First-principles data

We ran PBE+D3(BJ) on ZrNI (R-3m) (-1.5% biaxial strain in the (0001) plane, other dimensions held) and found that its reciprocal of the direction-averaged inverse hole effective mass is 0.542 m_0, its strain energy is 6.999 meV atom⁻¹ and its mean in-plane stress σ∥ (positive = tensile) is -3.667 GPa. We ran DFT (LDA) on Sr2AlNbO6 (P4/mmm, no. 123) (-3% biaxial strain in the (100) plane) (remark: doubtful) and found that its reciprocal of the direction-averaged inverse hole effective mass is 1.211 m_0. We ran mBJ on CO2 (P6222, no. 180) (at 9 GPa) (remark: doubtful) and found that its reciprocal of the direction-averaged inverse hole effective mass is 1.937 m_0. When In2GaAlS5O (Cm) (-2.4% uniaxial strain along [010]) is calculated with DFT-PBEsol (remark: doubtful), the reciprocal of the direction-averaged inverse hole effective mass is 0.613 m_0. When a two-dimensional structure of InSbSe2Te is calculated with DFT-PBE, the reciprocal of the direction-averaged inverse hole effective mass is 0.346 m_0. When MgCd2ZnTe4 (Cm) (-1% uniaxial strain along [001]) is calculated with DFT (LDA), the reciprocal of the direction-averaged inverse hole effective mass is 0.193 m_0. We ran DFT (LDA) on HgPNI2 (Amm2, no. 38) (at 1 GPa) (remark: doubtful) and found that its reciprocal of the direction-averaged inverse hole effective mass is 0.905 m_0. We ran DFT (r2SCAN) on Mg2Cd4S3Se3 (P3m1, no. 156) (at 4 GPa) and found that its reciprocal of the direction-averaged inverse hole effective mass is 0.464 m_0. When HfSiGeO6 (P2, no. 3) is calculated with TPSS (remark: doubtful), the reciprocal of the direction-averaged inverse hole effective mass is 2.598 m_0. We ran DFT-PBE on HgAlInO2Se2 (C2, no. 5) (remark: doubtful) and found that its reciprocal of the direction-averaged inverse hole effective mass is 0.841 m_0. We ran DFT-PBEsol on Ge2ScSbTe5 (Cm, no. 8) (remark: doubtful: the gap is so narrow that the bands may be inverted) and found that its reciprocal of the direction-averaged inverse hole effective mass is 0.218 m_0. We ran r2SCAN+D3(BJ) on GeSSe (P3m1, no. 156) and found that its reciprocal of the direction-averaged inverse hole effective mass is 0.506 m_0. We ran r2SCAN+rVV10 on MgZnNBr (R3m, no. 160) (at 0.5 GPa) and found that its reciprocal of the direction-averaged inverse hole effective mass is 0.670 m_0. When ordered Ge0.5Si0.5O2 (Imm2, no. 44) is calculated with DFT (r2SCAN) (remark: doubtful), the reciprocal of the direction-averaged inverse hole effective mass is 2.143 m_0. We ran DFT-PBEsol on HfSn2SiO8 (Cmmm, no. 65) (-1.5% biaxial strain in the (001) plane) and found that its reciprocal of the direction-averaged inverse hole effective mass is 1.726 m_0, its strain energy is 6.288 meV atom⁻¹ and its mean in-plane stress σ∥ (positive = tensile) is -5.832 GPa. We ran DFT (LDA) on ordered InSe0.5S0.5 (P-6m2, no. 187) (remark: doubtful: the gap is so narrow that the bands may be inverted) and found that its reciprocal of the direction-averaged inverse hole effective mass is 0.088 m_0. When ordered Cd0.25Zn0.75S (P3m1, no. 156) (-1.2% uniaxial strain along [1-100]) is calculated with DFT-PBE, the reciprocal of the direction-averaged inverse hole effective mass is 0.493 m_0. When Pb2ZrTiO6 (Amm2) (+1% uniaxial strain along [010]) is calculated with DFT-PBE (remark: doubtful), the reciprocal of the direction-averaged inverse hole effective mass is 0.618 m_0. We ran DFT-PBEsol on Sr2OCl2 (Cmmm, no. 65) (on the lattice of Ba2OCl2) (remark: doubtful) and found that its reciprocal of the direction-averaged inverse hole effective mass is 2.318 m_0. We ran DFT-PBE on thortveitite-type Zn2V2O7 (at 6 GPa) and found that its reciprocal of the direction-averaged inverse hole effective mass is 2.357 m_0. When W2Mo2SSe7 (Cm, no. 8) is calculated with PBE+D3(BJ), the reciprocal of the direction-averaged inverse hole effective mass is 0.875 m_0. When Ta2O5 (Pmm2, no. 25) (-1% uniaxial strain along [100]) is calculated with DFT-PBE, the reciprocal of the direction-averaged inverse hole effective mass is 1.919 m_0, the strain energy is 2.273 meV atom⁻¹ and the uniaxial stress (tension positive) is -5.281 GPa. We ran r2SCAN+D3(BJ) on ordered WS0.5Se1.5 (C2/m, no. 12) (+3% shear strain between [010] and [100]) and found that its reciprocal of the direction-averaged inverse hole effective mass is 0.797 m_0, its strain energy is 1.050 meV atom⁻¹ and its shearing stress (τ) is 0.545 GPa. We ran DFT-PBE on Ba2ScTaO6 (Pmm2, no. 25) (remark: doubtful) and found that its reciprocal of the direction-averaged inverse hole effective mass is 1.703 m_0.